Calculated properties

Solute Si atoms in N1 Ta1 (space group P-62m) (rich limits set by the pure elements or spontaneous vacancies, ignoring other compounds) was studied in RPBE on r2SCAN geometries (remark: the same calculation in r2SCAN missed its lab check; may not be converged with the cell's size; this route is in doubt), where its equilibrium Ea for Ta-vacancy-assisted diffusion from the ground-state site, Ta-rich equals 6.16 eV and its activation energy for Ta-vacancy-mediated diffusion at equilibrium under N-rich conditions, referenced to the most stable site equals 4.19 eV.